Calculated properties

With r²SCAN+rVV10, we obtain for the reaction O-SiH2(NHtBu)* + MeOH → O-SiH2(OMe)* + tBuNH2 (co-reactant's ligand exchange; following O-H* + SiH2(NHtBu)2 → O-SiH2(NHtBu)* + tBuNH2; the grafted Si is bonded to one O of the surface) on α-cristobalite SiO2(101) with 4.9 single silanols per nm² (1.63 nm² cell) (remark: the saddle covers only part of the step; so low a frequency is only rough) a lower limit on νi of the TS imaginary mode of 145 cm⁻¹.